Simulation summary

Calculations on Al5Mg6Na5S20Zn4 (space group Pc) with r2SCAN yield a strain at the best simple match to InP(001) of 20.7 %.